DFT (PBEsol) gives In2GaAlSb4 (11-20) in No. 156 (11.2 Å film) a mean nearest-neighbour distance of 2.701 Å, an extent of the slab's atomic coordinates along the surface normal of 9.759 Å and a shortest interatomic distance of 2.612 Å. r2SCAN meta-GGA predicts that AlNbO4 (010) in No. 60 (11.3 Å film) has a mean nearest-neighbour distance of 1.831 Å, an extent of the slab's atomic coordinates along the surface normal of 10.08 Å and a shortest interatomic distance of 1.764 Å. DFT (PBE) predicts that the (101) surface of ZnIn2 in I4/mcm (8.7 Å film) has a mean nearest-neighbour distance of 2.878 Å, an extent of the slab's atomic coordinates along the surface normal of 7.375 Å and a shortest interatomic distance of 2.785 Å. DFT (PBEsol) predicts that fluorite-type CoSi2 (110) (9.4 Å film) has a mean nearest-neighbour distance of 2.287 Å, an extent of the slab's atomic coordinates along the surface normal of 7.526 Å and a shortest interatomic distance of 2.284 Å. DFT (PBEsol) gives the (001) surface of Mg2Zn in C2/m (14.2 Å film) a mean nearest-neighbour distance of 2.749 Å, an extent of the slab's atomic coordinates along the surface normal of 12.63 Å and a shortest interatomic distance of 2.586 Å. DFT (PBEsol) gives Sc2InAl3N6 (10-10) in No. 157 (9.8 Å film) a mean nearest-neighbour distance of 1.916 Å, an extent of the slab's atomic coordinates along the surface normal of 8.533 Å and a shortest interatomic distance of 1.819 Å. DFT (PBE) predicts that CaAg (001) in No. 63 (9.4 Å film) has a mean nearest-neighbour distance of 2.999 Å, an extent of the slab's atomic coordinates along the surface normal of 6.864 Å and a shortest interatomic distance of 2.866 Å. DFT (PBEsol) predicts that cotunnite-type ZrO2 (001) in No. 62 (9.7 Å film) has a mean nearest-neighbour distance of 2.057 Å, an extent of the slab's atomic coordinates along the surface normal of 9.741 Å and a shortest interatomic distance of 1.989 Å. DFT-LDA predicts that ω-Hf (0001) (7.1 Å film) has a mean nearest-neighbour distance of 2.832 Å, an extent of the slab's atomic coordinates along the surface normal of 5.734 Å and a shortest interatomic distance of 2.806 Å. DFT (PBE) gives rock-salt AgCl (001) (11.2 Å film) (remark: doubtful) a mean nearest-neighbour distance of 2.767 Å and a shortest interatomic distance of 2.742 Å. DFT (PBEsol) predicts that the (10-10) surface of NbC in P63/mmc (5.4 Å film) has a mean nearest-neighbour distance of 2.134 Å, an extent of the slab's atomic coordinates along the surface normal of 3.841 Å and a shortest interatomic distance of 2.119 Å. DFT (PBEsol) gives BiSb (001) in No. 13 (9.6 Å film) a mean nearest-neighbour distance of 2.925 Å, an extent of the slab's atomic coordinates along the surface normal of 6.252 Å and a shortest interatomic distance of 2.850 Å. DFT (PBE) predicts that the (11-20) surface of PbSb2O6 in P-31m (10.8 Å film) has a mean nearest-neighbour distance of 2.036 Å, an extent of the slab's atomic coordinates along the surface normal of 10.37 Å and a shortest interatomic distance of 1.894 Å. DFT (PBEsol) predicts that AuCuSn2 (10-10) in No. 164 (7.3 Å film) has a mean nearest-neighbour distance of 2.628 Å, an extent of the slab's atomic coordinates along the surface normal of 5.612 Å and a shortest interatomic distance of 2.611 Å. DFT (PBE) predicts that Al3NAs2 (100) in No. 119 (7.5 Å film) has a mean nearest-neighbour distance of 2.165 Å, an extent of the slab's atomic coordinates along the surface normal of 6.427 Å and a shortest interatomic distance of 1.876 Å. DFT (PBEsol) gives a (110)-cut slab of PdNi (about 9 Å thick ({100} on the underlying cubic axes), with Ru for the outermost Pd) a mean nearest-neighbour distance of 2.529 Å, a thickness t measured between outermost atomic centres of 7.507 Å and a substituent–host nearest-neighbor distance in the film of 2.523 Å. r2SCAN meta-GGA gives the (110) surface of BaSrSi4 in C2221 (13.3 Å film) a mean nearest-neighbour distance of 2.646 Å, an extent of the slab's atomic coordinates along the surface normal of 11.84 Å and a shortest interatomic distance of 2.277 Å. DFT (PBE) gives rock-salt InTe (001) (6.3 Å film) a mean nearest-neighbour distance of 3.045 Å, an extent of the slab's atomic coordinates along the surface normal of 3.485 Å and a shortest interatomic distance of 3.045 Å. DFT (PBEsol) predicts that the (11-20) surface of PdAu in R-3m (5.6 Å film) has a mean nearest-neighbour distance of 2.724 Å, an extent of the slab's atomic coordinates along the surface normal of 4.111 Å and a shortest interatomic distance of 2.710 Å. DFT-LDA gives CdHgSSe (11-20) in No. 156 (6.3 Å film) a mean nearest-neighbour distance of 2.492 Å, an extent of the slab's atomic coordinates along the surface normal of 4.653 Å and a shortest interatomic distance of 2.423 Å. DFT (PBEsol) gives the (010) surface of Ge2STe in Cm (9.9 Å film) a mean nearest-neighbour distance of 2.511 Å, an extent of the slab's atomic coordinates along the surface normal of 8.138 Å and a shortest interatomic distance of 2.284 Å. PBE+D3(BJ) predicts that a two-dimensional crystal of ZrMoSe4 in No. 8 (1 layer) has a mean nearest-neighbour distance of 2.584 Å, a thickness t measured between outermost atomic centres of 3.501 Å, a unit-cell parameter a of 3.446 Å and a lattice constant b of 6.032 Å. DFT (PBEsol) predicts that the (11-20) surface of CoNiCu in P3m1 (3.7 Å film) has a mean nearest-neighbour distance of 2.339 Å, an extent of the slab's atomic coordinates along the surface normal of 2.453 Å and a shortest interatomic distance of 2.175 Å. DFT (PBEsol) gives HfGa2 (001) in No. 141 (18.9 Å film) a mean nearest-neighbour distance of 2.761 Å, an extent of the slab's atomic coordinates along the surface normal of 17.10 Å and a shortest interatomic distance of 2.735 Å. DFT (PBE) predicts that FeB-type HfSi (100) (10.3 Å film) has a mean nearest-neighbour distance of 2.562 Å, an extent of the slab's atomic coordinates along the surface normal of 8.694 Å and a shortest interatomic distance of 2.442 Å. DFT (PBEsol) predicts that the (100) surface of Ga2AlAsSb2 in I-4m2 (5.3 Å film) has a mean nearest-neighbour distance of 2.726 Å, an extent of the slab's atomic coordinates along the surface normal of 3.683 Å and a shortest interatomic distance of 2.594 Å. DFT (PBEsol) gives the (11-20) surface of Ga2Al3P4As in R3m (7.8 Å film) a mean nearest-neighbour distance of 2.344 Å, an extent of the slab's atomic coordinates along the surface normal of 6.595 Å and a shortest interatomic distance of 2.318 Å. DFT (PBEsol) predicts that ordered Ta0.5Nb0.5Se4 (100) in No. 89 (17.7 Å film) has a mean nearest-neighbour distance of 2.570 Å, an extent of the slab's atomic coordinates along the surface normal of 15.59 Å and a shortest interatomic distance of 2.501 Å. DFT (PBE) gives the (010) surface of TaW2CN2 in Amm2 (13.2 Å film) a mean nearest-neighbour distance of 2.158 Å, an extent of the slab's atomic coordinates along the surface normal of 11.47 Å and a shortest interatomic distance of 2.043 Å. r2SCAN meta-GGA predicts that Ba2N (11-20) in No. 166 (9.9 Å film) has a mean nearest-neighbour distance of 2.534 Å, an extent of the slab's atomic coordinates along the surface normal of 8.323 Å and a shortest interatomic distance of 2.457 Å. DFT-LDA predicts that the (010) surface of W3Ge2Si4 in C2/m (6.8 Å film) has a mean nearest-neighbour distance of 2.522 Å, an extent of the slab's atomic coordinates along the surface normal of 4.945 Å and a shortest interatomic distance of 2.472 Å. DFT-LDA gives PdNiSi2 (010) in No. 31 (16.0 Å film) a mean nearest-neighbour distance of 2.312 Å, an extent of the slab's atomic coordinates along the surface normal of 14.81 Å and a shortest interatomic distance of 2.234 Å.